DFT results

## dissociation of adsorbed RuF₅ into adsorbed RuF₄ and F on Zn-precovered Ru(0001) (15.7 Zn atoms per nm²), 1.02 nm² cell
rev-vdW-DF2 results
remark: this method missed its lab check on clean surfaces' barriers
apparent activation energy relative to the gas-phase reactant: -2.68 eV
change in transition-state energy from the clean surface, with both energies relative to the gas: 1.46 eV

## reaction Rh(C2H4)2(Cp)* → Rh(C2H4)2* + (Cp)* on Rh(111) precovered with 1.9 (Cp) per nm², 1.57 nm² cell
RPBE//rev-vdW-DF2 results
remark: any barrier to entering the layer is left out; only an estimate, as no saddle converged
apparent activation energy relative to the gas-phase reactant: 1.77 eV

## the reaction Sc(MeCp)3* → Sc(MeCp)2* + (MeCp)* on Al/Sc-terminated Al3Sc(111) precovered with 15.3 Al per nm², 2.03 nm² cell
r2SCAN+rVV10//rev-vdW-DF2 results
remark: the same calculation in rev-vdW-DF2 missed its lab check on clean surfaces' barriers; the barrier may be too high, as the path starts above the reactants' lowest state; only an estimate, as no saddle converged
apparent activation energy relative to the gas-phase reactant: -0.22 eV

## Si₂H₆(ads) → SiH₃SiH₂(ads) + H(ads) over EtCp-precovered (1.9 per nm²) Ni/Si-terminated NiSi(111), 1.54 nm² cell
optB88-vdW//rev-vdW-DF2 results
remark: the same calculation in rev-vdW-DF2 missed its lab check on clean surfaces' barriers; any barrier to entering the layer is left out
apparent activation energy relative to the gas-phase reactant: -0.35 eV

## the reaction SiH3CH3* → CH3* + SiH3* on Si-terminated MnP-type RhSi(011) (axes b < a < c) precovered with 8.8 CH3 per nm², 1.58 nm² cell
rev-vdW-DF2 results
remark: this method missed its lab check on clean surfaces' barriers; the layer has a lower arrangement that the search missed; counts from the reactant's rearranged layer; the top may be too high, as its layer is in a higher form than the reactant's; the search may have missed a lower arrangement of the layer; only an estimate, as no saddle converged
apparent activation energy relative to the gas-phase reactant: 3.11 eV

## N₂H₄* → 2 NH₂* on Br-precovered Mo(321) (6.3 Br/nm²), 1.11 nm² cell
r2SCAN+rVV10//rev-vdW-DF2 results
remark: the same calculation in rev-vdW-DF2 missed its lab check on clean surfaces' barriers; any barrier to entering the layer is left out
apparent activation energy relative to the gas-phase reactant: -1.09 eV

## reaction Ir(MeCp)(chd)* → Ir(MeCp)* + chd* on Ir(211) precovered with 1.6 (MeCp) per nm², 1.82 nm² cell, chd: 1,3-cyclohexadiene
r2SCAN+rVV10//rev-vdW-DF2 results
remark: the same calculation in rev-vdW-DF2 missed its lab check on clean surfaces' barriers
apparent activation energy relative to the gas-phase reactant: -2.51 eV

## RuF₅* → RuF₄* + F* step on CsCl-type RuSi(110) with Ru/Si termination and a N(CH₃)₂ precoverage of 3.1 nm⁻², 0.97 nm² cell
r2SCAN+rVV10//rev-vdW-DF2 results
remark: the same calculation in rev-vdW-DF2 missed its lab check on clean surfaces' barriers; the saddle has no imaginary mode on a rigid slab
apparent activation energy relative to the gas-phase reactant: -4.53 eV

## reaction Ni(tmeda)Cl2* → NiCl2* + tmeda* on Al/Ni-terminated NiAl(110) precovered with 11.0 H per nm², 1.64 nm² cell, tmeda: tetramethylethylenediamine
optB88-vdW//rev-vdW-DF2 results
remark: the same calculation in rev-vdW-DF2 missed its lab check on clean surfaces' barriers; any barrier to entering the layer is left out; only an estimate, as no saddle converged
apparent activation energy relative to the gas-phase reactant: -1.40 eV

## reaction Cu(hfac)(cod)* → Cu(cod)* + hfac* on Al-terminated θ-CuAl2(001) precovered with 1.6 hfac per nm², 1.83 nm² cell, cod: 1,5-cyclooctadiene, hfac: hexafluoroacetylacetonate
rev-vdW-DF2 results
remark: this method missed its lab check on clean surfaces' barriers; the barrier may be far too high, as the path may not begin at the reactant's lowest pose; the surface itself rearranges; the layer rearranges into a higher form than its reference, and a lower one may exist
apparent activation energy relative to the gas-phase reactant: -1.48 eV

## SiH₂I₂* scission to SiH₂I* + I* on Si-terminated PtSi (011) (axis convention b < a < c) precovered by 17.7 Pt nm⁻², 1.58 nm² cell
r2SCAN+rVV10//rev-vdW-DF2 results
remark: the same calculation in rev-vdW-DF2 missed its lab check on clean surfaces' barriers; the saddle is mainly another motion than the bond's breaking; further bonds break past the saddle
apparent activation energy relative to the gas-phase reactant: -1.37 eV
change in transition-state energy from the clean surface, with both energies relative to the gas: -0.80 eV

## decomposition of CoCl₂* to CoCl* + Cl* over Co/Si-terminated CoSi(100) in the presence of coadsorbed CH₃ (6.8 nm⁻²), 1.17 nm² cell
r2SCAN+rVV10//rev-vdW-DF2 results
remark: the same calculation in rev-vdW-DF2 missed its lab check on clean surfaces' barriers; the barrier may be too high, as the path starts above the reactants' lowest state; the energy of spin polarization is rev-vdW-DF2's; the layer rearranges into a higher form than its reference, and a lower one may exist; the slab's lower magnetic state isn't used
apparent activation energy relative to the gas-phase reactant: -1.09 eV
change in transition-state energy from the clean surface, with both energies relative to the gas: 1.60 eV

## reaction AlH3(N(CH3)3)* → AlH2(N(CH3)3)* + H* on Al-terminated γ-TiAl(110) precovered with 3.7 N(CH3)2 per nm², 1.37 nm² cell
rev-vdW-DF2 results
remark: this method missed its lab check on clean surfaces' barriers; the layer rearranges into a higher form than its reference, and a lower one may exist
apparent activation energy relative to the gas-phase reactant: -1.27 eV
change in transition-state energy from the clean surface, with both energies relative to the gas: 0.41 eV

## Si₃H₈* dissociation to SiH₃SiH₂SiH₂* + H* on the (111) face of Si-terminated CoSi₂ carrying 6.3 CH₂CHCH₂ per nm², 1.12 nm² cell
rev-vdW-DF2 results
remark: this method missed its lab check on clean surfaces' barriers; the barrier may be too high, as the path starts above the reactants' lowest state; the surface itself rearranges; the layer rearranges into a higher form than its reference, and a lower one may exist; the search may have missed a lower arrangement of the layer; a lower path may have been missed; only an estimate, as no saddle converged
apparent activation energy relative to the gas-phase reactant: 1.04 eV

## the reaction SiH3N(CH3)2* → SiH2N(CH3)2* + H* on Si-terminated tetragonal WSi2(112) precovered with 18.5 W per nm², 1.24 nm² cell
optB88-vdW//rev-vdW-DF2 results
remark: the same calculation in rev-vdW-DF2 missed its lab check on clean surfaces' barriers; the saddle has no imaginary mode on a rigid slab; the layer is metastable
apparent activation energy relative to the gas-phase reactant: -3.64 eV

## the reaction SiH2I2* → SiH2I* + I* on Si-terminated tetragonal MoSi2(112) precovered with 2.4 (CH3)3CN per nm², 1.65 nm² cell
optB88-vdW//rev-vdW-DF2 results
remark: the same calculation in rev-vdW-DF2 missed its lab check on clean surfaces' barriers; any barrier to entering the layer is left out
apparent activation energy relative to the gas-phase reactant: -0.05 eV